Crystal  Case  Theory  Remark  Result
reaction Cu(acac)2* → Cu(acac)* + acac* on Al-terminated θ-CuAl2(001) precovered with 2.7 CH3CH(CH2)CH3 per nm²  1.83 nm² cell, acac: acetylacetonate  rev-vdW-DF2  the surface itself rearranges; the layer rearranges into a higher form than its reference, and a lower one may exist; the search may have missed a lower arrangement of the layer  Cu-O bond length in the transition state (breaking bond) 3.40 Å; absolute value of the transition-state imaginary frequency, frozen slab 22 cm^-1; transition-state net Bader charge of the adsorbate -3.80 e
reaction Cu(dmap)2* → Cu(dmap)* + dmap* on Cu(111)  dmap: 1-dimethylamino-2-propoxide  rev-vdW-DF2  the saddle has no imaginary mode on a rigid slab  Cu-O bond length in the transition state (breaking bond) 2.57 Å; transition-state net Bader charge of the adsorbate -0.61 e; ΔZPE‡ (forward) 0.00 eV